First-principles data

K₂NiO₂ [I4/mmm], at 300 K; r2SCAN+U; κ_lat (a axis) 3.3 W/(m·K); lattice thermal conductivity along [010] 3.3 W/(m·K); κL,c 4.8 W/(m·K)
AcHICl [R3m], at 300 K; r2SCAN+rVV10; κL 4.2 W/(m·K); κ_lat without phonon-isotope scattering 4.3 W/(m·K); lattice thermal conductivity κL for 100 nm grains 2.6 W/(m·K); lattice thermal diffusivity αL 3.6 mm²/s; heat capacity at constant volume (Cv) 1.16 MJ/(m³ K); Cv-weighted anharmonic phonon linewidth as % of frequency 1.6
Ba2CaCuMn2F14 [C2/c], at 300 K; r2SCAN+U; κ_lat (a axis) 1.1 W/(m·K); lattice thermal conductivity along [010] 1.3 W/(m·K); κL,c 1.2 W/(m·K)
NdAsO₄ [I4₁/a], at 600 K; r²SCAN; κ_lat (a axis) 4.7 W/(m·K); lattice thermal conductivity along [010] 4.7 W/(m·K); κL,c 3.5 W/(m·K)
Ni(VO)2(PO4)2 [P21/c], at 300 K; r2SCAN+U; κ_lat (a axis) 7.9 W/(m·K); lattice thermal conductivity along [010] 5.8 W/(m·K); κL,c 4.4 W/(m·K)
YAgTeSe [Cmm2], at 300 K; r2SCAN+rVV10; κL 0.95 W/(m·K); κ_lat without phonon-isotope scattering 0.96 W/(m·K); lattice thermal conductivity κL for 100 nm grains 0.76 W/(m·K); lattice thermal diffusivity αL 0.63 mm²/s; heat capacity at constant volume (Cv) 1.52 MJ/(m³ K); Cv-weighted anharmonic phonon linewidth as % of frequency 6.5
Ca2Pt3O8 [C2/m], at 600 K; r²SCAN; κL 8.2 W/(m·K); κ_lat without phonon-isotope scattering 8.3 W/(m·K); lattice thermal conductivity κL for 100 nm grains 5.5 W/(m·K); lattice thermal diffusivity αL 2.8 mm²/s; heat capacity at constant volume (Cv) 2.92 MJ/(m³ K); Cv-weighted anharmonic phonon linewidth as % of frequency 1.6
CaZnPF [P4/nmm], at 300 K; r²SCAN; κL 5.0 W/(m·K); κ_lat without phonon-isotope scattering 5.0 W/(m·K); lattice thermal conductivity κL for 100 nm grains 3.6 W/(m·K); lattice thermal diffusivity αL 2.2 mm²/s; heat capacity at constant volume (Cv) 2.30 MJ/(m³ K); Cv-weighted anharmonic phonon linewidth as % of frequency 2.1
EuSnTeO₆ [P312], at 600 K; r²SCAN; κ_lat (a axis) 3.2 W/(m·K); lattice thermal conductivity along [010] 3.2 W/(m·K); κL,c 1.9 W/(m·K)
SrCa5Se6 [C2/m], at 300 K; r2SCAN+rVV10; κ_lat (a axis) 9.4 W/(m·K); lattice thermal conductivity along [010] 8.7 W/(m·K); κL,c 9.6 W/(m·K)
Ba3Fe2WO9 [P63mc], at 600 K; r2SCAN+U; κL 1.7 W/(m·K); κ_lat without phonon-isotope scattering 1.7 W/(m·K); lattice thermal conductivity κL for 100 nm grains 1.6 W/(m·K); lattice thermal diffusivity αL 0.60 mm²/s; heat capacity at constant volume (Cv) 2.86 MJ/(m³ K); Cv-weighted anharmonic phonon linewidth as % of frequency 6.3
double perovskite Ba₂MgMoO₆, at 300 K; r²SCAN; κL 7.2 W/(m·K); κ_lat without phonon-isotope scattering 7.3 W/(m·K); lattice thermal conductivity κL for 100 nm grains 4.6 W/(m·K); lattice thermal diffusivity αL 2.9 mm²/s; heat capacity at constant volume (Cv) 2.50 MJ/(m³ K); Cv-weighted anharmonic phonon linewidth as % of frequency 1.8
Sr2GaNbO6 [C2/m], at 300 K; r²SCAN; κ_lat (a axis) 4.1 W/(m·K); lattice thermal conductivity along [010] 4.4 W/(m·K); κL,c 4.5 W/(m·K)
ThP₂S₆ [P4₂/m], at 300 K; r2SCAN+rVV10; κ_lat (a axis) 1.7 W/(m·K); lattice thermal conductivity along [010] 1.7 W/(m·K); κL,c 2.4 W/(m·K)
monoclinic ZrO₂ [P2₁/c], at 300 K; r²SCAN; κ_lat (a axis) 9.8 W/(m·K); lattice thermal conductivity along [010] 12 W/(m·K); κL,c 9.1 W/(m·K); vs observed: thermal conductivity 7.1 W/(m K) (monoclinic, ceramic, 298 K), thermal conductivity 7.1 W/(m K) (monoclinic, ceramic, 298 K, undoped)
MgRh2SnO6 [R3], at 300 K; r²SCAN; κ_lat (a axis) 25 W/(m·K); lattice thermal conductivity along [010] 25 W/(m·K); κL,c 28 W/(m·K)
Ga₅P₃Te₃ [Pmm2], at 300 K; r2SCAN+rVV10; κ_lat (a axis) 12 W/(m·K); lattice thermal conductivity along [010] 5.4 W/(m·K); κL,c 5.6 W/(m·K)
Ta₃N₅ [Cmcm], at 600 K; r²SCAN; κ_lat (a axis) 8.0 W/(m·K); lattice thermal conductivity along [010] 5.3 W/(m·K); κL,c 6.6 W/(m·K)
MnWO4 [P2/c], at 600 K; r2SCAN+U; κ_lat (a axis) 2.8 W/(m·K); lattice thermal conductivity along [010] 2.0 W/(m·K); κL,c 4.0 W/(m·K)
CeEr3S6 [P21/m], at 300 K; r²SCAN; κ_lat (a axis) 2.5 W/(m·K); lattice thermal conductivity along [010] 4.4 W/(m·K); κL,c 3.3 W/(m·K)
ZnAlCrS₄ [Imma], at 300 K; r²SCAN; κL 16 W/(m·K); κ_lat without phonon-isotope scattering 16 W/(m·K); lattice thermal conductivity κL for 100 nm grains 6.7 W/(m·K); lattice thermal diffusivity αL 8.0 mm²/s; heat capacity at constant volume (Cv) 2.02 MJ/(m³ K); Cv-weighted anharmonic phonon linewidth as % of frequency 0.89
Ba₃B₆O₁₁(OH)₂ [Pc], at 300 K; r²SCAN; κL 1.4 W/(m·K); κ_lat without phonon-isotope scattering 1.4 W/(m·K); lattice thermal conductivity κL for 100 nm grains 1.2 W/(m·K); lattice thermal diffusivity αL 0.69 mm²/s; heat capacity at constant volume (Cv) 1.99 MJ/(m³ K); Cv-weighted anharmonic phonon linewidth as % of frequency 3.0
Au₃ScO₆ [P1̄], at 300 K; r²SCAN; κ_lat (a axis) 8.1 W/(m·K); lattice thermal conductivity along [010] 12 W/(m·K); κL,c 10 W/(m·K)
GdV(PO₄)₂ [C2], at 300 K; r2SCAN+U; κL 3.3 W/(m·K); κ_lat without phonon-isotope scattering 3.3 W/(m·K); lattice thermal conductivity κL for 100 nm grains 2.5 W/(m·K); lattice thermal diffusivity αL 1.4 mm²/s; heat capacity at constant volume (Cv) 2.28 MJ/(m³ K); Cv-weighted anharmonic phonon linewidth as % of frequency 2.2
Ce₃FeInS₇ [P6₃], at 300 K; r²SCAN; κ_lat (a axis) 0.67 W/(m·K); lattice thermal conductivity along [010] 0.67 W/(m·K); κL,c 1.3 W/(m·K)
Ge₂Te₃ [P3̄1m], at 300 K; r2SCAN+rVV10; κ_lat (a axis) 2.4 W/(m·K); lattice thermal conductivity along [010] 2.4 W/(m·K); κL,c 0.95 W/(m·K)
AgCoPdO₄ [Imma], at 300 K; r2SCAN+U; κL 9.6 W/(m·K); κ_lat without phonon-isotope scattering 9.8 W/(m·K); lattice thermal conductivity κL for 100 nm grains 6.5 W/(m·K); lattice thermal diffusivity αL 3.5 mm²/s; heat capacity at constant volume (Cv) 2.73 MJ/(m³ K); Cv-weighted anharmonic phonon linewidth as % of frequency 0.94
Ba(AsF₆)F [P1̄], at 300 K; r²SCAN; κ_lat (a axis) 1.2 W/(m·K); lattice thermal conductivity along [010] 0.58 W/(m·K); κL,c 0.70 W/(m·K)
Y₂S₃ [Pnma], at 600 K; r²SCAN; κL 1.9 W/(m·K); κ_lat without phonon-isotope scattering 1.9 W/(m·K); lattice thermal conductivity κL for 100 nm grains 1.6 W/(m·K); lattice thermal diffusivity αL 1.0 mm²/s; heat capacity at constant volume (Cv) 1.87 MJ/(m³ K); Cv-weighted anharmonic phonon linewidth as % of frequency 3.4
MgInVO₄ [P4₁22], at 300 K; r2SCAN+U; κ_lat (a axis) 17 W/(m·K); lattice thermal conductivity along [010] 17 W/(m·K); κL,c 18 W/(m·K)
MnTa2O6 [P42/mnm], at 600 K; r2SCAN+U; κ_lat (a axis) 3.5 W/(m·K); lattice thermal conductivity along [010] 3.5 W/(m·K); κL,c 3.3 W/(m·K)
HfRuIrAl [F-43m], at 300 K; r²SCAN; κL 20 W/(m·K); κ_lat without phonon-isotope scattering 20 W/(m·K); lattice thermal conductivity κL for 100 nm grains 10 W/(m·K); lattice thermal diffusivity αL 7.9 mm²/s; heat capacity at constant volume (Cv) 2.51 MJ/(m³ K); Cv-weighted anharmonic phonon linewidth as % of frequency 0.39